La4Te2Br3 in P-3m1 by r2SCAN+rVV10 => total magnetic moment per atom 0.0 Bohr magnetons per atom
Ba₄Nb₂O₉ in P321, trigonal by HSEsol => total magnetic moment per atom 0.0 Bohr magnetons per atom
Zr₂Nb₂Pt in I4/mmm, tetragonal by DFT-r2SCAN => total magnetic moment per atom 0.0 Bohr magnetons per atom
Fe₅GaAl₂ in I4/mmm, tetragonal by DFT-r2SCAN => total magnetic moment per atom 0.0 Bohr magnetons per atom
B1 indium monoselenide by r2SCAN+rVV10 => total magnetic moment per atom 0.0 Bohr magnetons per atom
CaMnSe₂ in R-3m, rhombohedral by r2SCAN+rVV10 => total magnetic moment per atom 0.0 Bohr magnetons per atom
Hg₈Cd₇TiTe₈S₈ in P1, triclinic by r2SCANh => total magnetic moment per atom 0.1 Bohr magnetons per atom
Ti₃NbPb₂C₂ in P3m1, trigonal by r2SCAN+rVV10 => total magnetic moment per atom 0.0 Bohr magnetons per atom
HgGeTe in Pnma by r2SCAN+rVV10 => total magnetic moment per atom 0.0 Bohr magnetons per atom
La₄Ti₅Si₄O₂₂ in C2/m, monoclinic by r2SCAN+U (remark: the magnetic order is undecided) => total magnetic moment per atom 0.1 Bohr magnetons per atom
Nd2ZnSb4 in P-4m2 by r2SCAN+rVV10 (remark: 4f moments left out) => total magnetic moment per atom 0.0 Bohr magnetons per atom
Ba2PdCu in Pmmn by DFT-r2SCAN => total magnetic moment per atom 0.0 Bohr magnetons per atom